We ran PBEsol+DMFT at 600 K with a fixed double counting on Co$_5$Li in C2/m (double counting: fixed, kelvin: 600) and found that its magnetic ions' share of the states at the poorer edge of the gap by DMFT, taken as 0 if there is no gap or a wide band sets it is 0.0 %. When Co$_3$Mo$_2$Si in P6$_3$/mmc (double counting: fixed, kelvin: 600) is calculated with PBEsol+DMFT at 600 K with a fixed double counting, the magnetic ions' share of the states at the poorer edge of the gap by DMFT, taken as 0 if there is no gap or a wide band sets it is 0.0 %.